DFT results

[rev-vdW-DF2] AlH2(hexafluoroacetylacetonato) on the (111) surface of copper, hfac: hexafluoroacetylacetonate (remark: a bond is so stretched that an adsorbate may be little more than its pieces): longest C-F bond length within the adsorbate = 1.36 Å